According to r2SCAN+rVV10, a C atom (in C4F5; bonded to F and 2 C, and to N of the surface) of reacted octafluorocyclobutane (split into C4F5 (on N and Si) and 3 × F (on Si)) on bare β-Si3N4 (0001) surface (at a coverage of 0.67/nm²) (remark: the surface is metastable, as it has a lower form; other products may be lower) has a C-F bond distance of 1.36 Å, a C-C bond length (min) of 1.54 Å, a length of the longest carbon–carbon bond of 1.59 Å, an interatomic distance of the C-N bond (adsorbate to substrate) of 1.43 Å and a height h above the top non-H atom of the adsorbate-free slab of 1.1 Å.